Gd2VAsO8 [I-4m2], 1 + 1 superlattice; PET-OMat-S (machine-learned potential); cell volume per atom: 14 Å^3/atom
CsHTe [P2$_1$/m, no. 11]; HSE06; hole conductivity effective mass (directional harmonic mean): 0.850 m_e
ordered CuAsSe$_{0.5}$S$_{0.5}$ [P2$_1$/c, no. 14], 2:2 superlattice; PBEsol; cell volume per atom: 20 Å^3/atom
TiRh$_4$Cd$_2$Al [P4/mmm, no. 123]; PET-MAD-S 1.6 (machine-learned potential); K$_0$: 174 GPa